cubic InP (F$\bar{4}$3m), $\mathrm{P_{In}}$-$\mathrm{Si_{In}}$ complex, charge +2, spin 1/2, about Cs symmetry, nucleus: In with 4 P at 2.55 to 2.62 Å, 6.15 Å from the atom with the most spin
functional: DFT-HSE06
remark: the isotropic part lacks core polarization
Fermi contact hyperfine parameter a of ¹¹⁵In: 100 MHz
b(¹¹⁵In) (A∥ = a + 2b): 8.40 MHz

bixbyite In$_{2}$O$_{3}$ (Ia$\bar{3}$), $\mathrm{N_{O}}$ center, charge +2, spin 1/2, about C1 symmetry, nucleus: In with 5 O at 2.14 to 2.19 Å and 1 N at 2.29 Å, 2.29 Å from the atom with the most spin
functional: PBEsol on HSE06 geometries
remark: the isotropic part lacks core polarization
Fermi contact hyperfine parameter a of ¹¹⁵In: -103 MHz
b(¹¹⁵In) (A∥ = a + 2b): 2.68 MHz